Simulation summary

Crystal & System & Method & Remark & Reaction energy with each species adsorbed separately [eV] \\
\hline
the reaction Ru(acac)* + O* → Ru* + CH3C(O)2CHC(CH3)O* on Ru(10-15) & acac: acetylacetonate & RPBE//rev-vdW-DF2 & this method puts whole depositions too far uphill & 1.33 \\